Simulation summary

We ran r²SCAN on interstitial H at the Si core of the 30° Shockley partial in SiC (F-43m) (Burgers vector 1/6⟨112⟩, line along ⟨110⟩, glide plane (111), core structure: glide set, with its core atoms paired along the line, one defect per 12.3 Å of line) (remark: not checked against measurements) and found that its transition level above the bulk valence band (+1/-1, in the bulk) is 1.30 eV.